DFT results

Task: estimate the SCAN+rVV10 result for Li1 O3 Ru1 in C2/m.
Answer: average DOS within approximately ±0.4 eV of the Fermi level 0.430 states/eV per atom

Task: estimate the HSE06 hybrid DFT result for Sc1 Zn2 Zr1 in P4/mmm.
Answer: average DOS within approximately ±0.4 eV of the Fermi level 0.547 states/eV per atom